Within r2SCAN, Al$_{2}$LiO$_{6}$Sb (R3) is found to have a calculated band gap of 4.0 eV.
Within HSE06, as a correction to r2SCAN+rVV10, a Cu$_{3}$Se$_{2}$Te$_{2}$V(110) slab (Cmm2) (against: TiO2) is found to have an ionisation energy by HSE06 of 4.56 eV and an electron affinity by HSE06 of 3.35 eV.